First-principles data

According to r2SCAN+U+rVV10, Rb<sub>2</sub>CrSnBr<sub>6</sub> (I4/mmm, #139) has a calculated band-gap energy of 0.00 eV.

According to DFT-r2SCAN, FeCoAlSi (Pmmm, #47) has a d ln M/d ln V of 6.84 and a bulk modulus of 228 GPa.